DFT results

Formula	Functional	Remark	Valence offset (film less substrate) [eV]	Conduction offset (film less substrate) [eV]
tetragonal AgInSe₂(103)/tetragonal AgGaSe₂(103) heterointerface	r2SCAN+rVV10	not checked against measurements	0.00	-0.48
orthorhombic Bi₂Al₄O₉(100)/cubic InP(110) heterointerface	r2SCAN+rVV10 with HSE06 band edges	-	-1.39	1.09
tetragonal CuInS₂(101)/tetragonal CuAlSe₂(101) heterointerface, coincidence cell 3	r2SCAN+rVV10	this method missed its lab check	0.31	-0.86
orthorhombic Ag₃PSe₄(010)/tetragonal Nd₂O₂Te(101) heterointerface	r2SCAN+rVV10 with HSE06 band edges	4f levels left out	-0.64	-1.48